DFT (PBEsol) gives PdAu [R-3m] (+2.4% biaxial strain in the (0001) plane) (remark: doubtful) an E_strain of 13.87 meV per atom.